{"compound": "ScHICl", "space_group": "Cmc2₁, #36", "method": "HSE06+D3", "computed least direct gap [eV]": 3.46, "density [g/cm³]": 4.49, "energy above competing phases [meV/atom]": 7}
{"compound": "CrGeTe₃", "space_group": "R3̄, #148", "method": "r2SCAN+rVV10", "density-of-states mass of the electrons [mₑ]": 0.94, "electron mass in the lightest direction [mₑ]": 0.35, "electron mass in the heaviest direction [mₑ]": 0.79, "electrons' distance to the next band at their edge [eV]": 0.77, "density-of-states mass of the holes [mₑ]": 1.82, "hole mass in the lightest direction [mₑ]": 0.44}
{"compound": "V3Fe3H", "space_group": "P4/mmm", "method": "r2SCAN meta-GGA", "net moment [μB per atom]": 0.83}
{"compound": "CaPtSn", "space_group": "F-43m", "method": "r2SCAN meta-GGA", "net moment [μB per atom]": 0.00}
{"compound": "rock salt LaAs", "method": "HSE06 with spin-orbit coupling", "computed band gap [eV]": 0.00}
{"compound": "ZnAlSbS", "space_group": "R3m", "method": "HSE06 hybrid DFT", "computed least direct gap [eV]": 0.66}
{"compound": "beta′-AgZn", "method": "PBEsol, Reuss's bound at 300 K", "Reuss bulk modulus at 300 K by PBEsol [GPa]": 104}
{"compound": "Cs₂AuF", "space_group": "Cmcm, #63", "method": "G0W0@r2SCAN (with r2SCAN's spin-orbit coupling added)", "computed least direct gap by G0W0 with spin-orbit coupling [eV]": 3.99, "computed excess of the least direct gap over the band gap by G0W0 with spin-orbit coupling [eV]": 0.07}
{"compound": "Cs₃BaSbTe", "space_group": "P6̄m2, #187", "method": "HSE06 hybrid DFT", "computed band gap [eV]": 1.65}
{"compound": "ordered Ba₀.₅Sr₀.₅O", "space_group": "R3̄m, #166", "method": "r2SCAN+rVV10", "net moment [μB per atom]": 0.00}
{"compound": "RbNb₃Sn₂Bi₂", "space_group": "R3̄m, #166", "method": "r2SCAN meta-GGA", "energy of formation [eV per atom]": -0.25}
{"compound": "Tc2FeP4", "space_group": "C2/m", "method": "DFT (PBEsol)", "net moment [μB per atom]": 0.08}
{"compound": "ScBC", "space_group": "P-6m2", "system": "wavelength: 633, thickness: 10", "method": "PBEsol, from the optical spectrum", "plasma energy of the free electrons [eV]": 4.16}
{"compound": "Sr₆O₃N₂", "space_group": "C2/m, #12", "method": "DFT (PBE)", "net moment [μB per atom]": 0.00}
{"compound": "Li6BAs3", "space_group": "R-3c", "method": "G0W0 with spin-orbit coupling", "computed band gap [eV]": 1.53}
{"compound": "K₂CdSn", "space_group": "Cmcm, #63", "method": "HSE06 hybrid DFT", "computed band gap [eV]": 0.26}
{"compound": "SrHfO₃", "space_group": "P4/mbm, #127", "method": "r2SCAN meta-GGA", "density [g/cm³]": 7.61, "energy above competing phases [meV/atom]": 13, "cohesive energy [eV/atom]": 6.97, "experimental value": "SrHfO3 (perovskite): density = 7.74 g/cm³ (from unit-cell volume)"}
{"compound": "ThSnTe₄", "space_group": "Cmc2₁, #36", "method": "HSE06 hybrid DFT", "computed band gap [eV]": 1.13}
{"compound": "PbSnS2", "space_group": "Pmn21", "method": "HSE06 hybrid DFT", "computed least direct gap [eV]": 0.10}
{"compound": "Hf₃HgB₄", "space_group": "P6̄m2, #187", "method": "r2SCAN meta-GGA", "phonon-limited resistivity at 300 K along the best direction [μΩ cm]": 7.22, "ratio of the highest to the lowest resistivity by direction": 8.73, "phonon-limited resistivity at 77 K by Ziman's formula in r2SCAN [μΩ cm]": 1.58, "rise of the phonon-limited resistivity with temperature at 300 K in r2SCAN [% per K]": 0.397, "Drude lifetime of the electrons at 300 K in r2SCAN [fs]": 24.8, "plasma energy in r2SCAN [eV]": 4.39}
{"compound": "RbOCN", "space_group": "Ima2", "method": "r2SCAN+rVV10", "density [g/cm³]": 3.02, "energy above competing phases [meV/atom]": -7, "cohesive energy [eV/atom]": 5.16}
{"compound": "RbNaZnTe₂", "space_group": "Cmc2₁, #36", "method": "r2SCAN+rVV10", "static permittivity": 7.6}
{"compound": "HfAuGa", "space_group": "F-43m", "method": "r2SCAN meta-GGA", "net moment [μB per atom]": 0.00}
{"compound": "La₂Rh₃Si₅", "space_group": "Ibam, #72", "method": "r2SCAN meta-GGA", "mean linear thermal expansion at 300 K in the full quasi-harmonic approximation by r2SCAN [10⁻⁶/K]": 9.2, "share of the other modes' expansion at 300 K that stiffening modes cancel, by r2SCAN [%]": 1}
{"compound": "MgTlBiH", "space_group": "P4/nmm, #129", "method": "PBEsol with the coupling to phonons", "Sommerfeld coefficient γ [mJ/(mol K²)]": 4.90}
{"compound": "Lu₆(BO₃)₄(CO₃)₂(C₂O₄)", "space_group": "P2₁/c, #14", "system": "gap: HSE06, wavelength: 420, thickness: 500", "method": "r2SCAN meta-GGA", "computed Kane energy of the transition across the least direct gap [eV]": 0.06}
{"compound": "Mg2ZrTl", "space_group": "P4/mmm", "method": "r2SCAN meta-GGA", "volume [Å³ per atom]": 21.6}
{"compound": "AcI", "space_group": "Fm3̄m, #225", "method": "r2SCAN meta-GGA", "volume [Å³ per atom]": 37.5}
{"compound": "CaThAl₄C₄", "space_group": "P3̄m1, #164", "method": "phonons alone in r2SCAN, at 300 K", "mean free path of electrons at 300 K in r2SCAN [nm]": 8.0}
{"compound": "L12 Pt₃In", "method": "r2SCAN meta-GGA", "plasma energy in r2SCAN [eV]": 5.00, "resistivity at 300 K of a square wire 8 nm wide in r2SCAN [μΩ cm]": 34.3, "phonon-limited resistivity at 77 K by Ziman's formula in r2SCAN [μΩ cm]": 4.38, "rise of the phonon-limited resistivity with temperature at 300 K in r2SCAN [% per K]": 0.34, "Drude lifetime of the electrons at 300 K [fs]": 9.3, "ratio of the highest to the lowest resistivity by direction in r2SCAN": 1}
{"compound": "Sr₃Sc₂O₅I₂", "space_group": "I4/mmm, #139", "method": "r2SCAN+rVV10", "mean electron mass [electron masses]": 0.85}
{"compound": "Tl2TiO3", "space_group": "Pnma", "method": "r2SCAN+rVV10", "change of the mean refractive index with pressure [10⁻³ per GPa]": 44.72, "largest stress-optic coefficient [per TPa]": 34.96, "largest acousto-optic figure of merit for longitudinal sound [10⁻¹⁵ s³/kg]": 146.98, "largest Brillouin figure n⁷p²/ρv [10⁻⁹ m² s/kg]": 2254}